First-principles data

formula, case, functional, lattice parameter a [Å], unit-cell edge length c [Å], "doped-site bond distance d_avg, averaged over the 6 nearest neighbours [Å]", relative change in mean atomic volume [%]
ilmenite-type MgGeO3, "Au incorporated on the Mg sublattice (Au_Mg), site fraction 1/8", r2SCAN, 4.975, 13.94, 2.275, 2.680